When Dy2 Mg1 N6 Ta2 W1 in No. 63 is calculated with DFT-r2SCAN, the shear modulus G is 187 GPa and the E is 455 GPa.
We ran DFT-r2SCAN on intermetallic LiCo₂Ga₃ in No. 164 and found that its shear modulus G is 74 GPa and its E is 186 GPa.
When Ge1 Mg1 Te2 in No. 166 is calculated with r2SCAN+rVV10, the shear modulus G is 33 GPa and the E is 82 GPa.
When aluminum tin germanide (AlSn₂Ge₂) in No. 82 is calculated with r2SCAN+rVV10, the shear modulus G is 15 GPa and the E is 42 GPa.